crystal & space group & theory & result \\
\hline
monoclinic ZnB₂O₄ & C2/c & r2SCAN & mean atoms-in-molecules (AIM) charge on Zn 1.42 e; mean atoms-in-molecules (AIM) charge on B 2.43 e; mean atoms-in-molecules (AIM) charge on O -1.57 e \\
AgNiTc$_{2}$O$_{8}$ & C2/m, monoclinic & r2SCAN+U & electron occupation of the 2p subshell per oxygen atom 4.8; occupied O 2p band centre relative to E$_{F}$ -5.46 eV \\